Calculated properties

When O_i defect in amorphous In-Ga-Zn oxide, cation ratio In:Ga:Zn = 2:1:3 (charge -2, as an oxide ion, with O bonded to Ga at 1.91 Å, Zn at 1.91 Å, Zn at 1.94 Å, Zn at 2.11 Å) is calculated with DFT (r2SCAN) (remark: a learned potential made the glass), the largest harmonic vibrational wavenumber with only the defect atoms free to move is 576 cm-1 and the Bader charge on that O atom is -1.30 e.